According to optB88-vdW//rev-vdW-DF2, RuO₃* dissociation to RuO₂* + O* on I/Ru(0001) with 5.9 I atoms/nm² (1.02 nm² cell) (remark: the same calculation in rev-vdW-DF2 missed its lab check on clean surfaces' barriers; the saddle has no imaginary mode on a rigid slab) has an activation barrier from the adsorbed reactant of 0.09 eV, a reverse activation barrier from the separately adsorbed products of 1.21 eV and an energy of the transition state less that on the clean surface, both relative to the gas of 1.70 eV.